First-principles data

According to DFT (r2SCAN), a (20$\bar{2}$1)-oriented CrRu$_3$ surface [P6$_3$/mmc] has a work function Φ of 4.69 eV. At the DFT (r2SCAN) level, a (001)-oriented TiNb$_5$C$_4$ surface [C2/m] shows a work function Φ of 3.26 eV.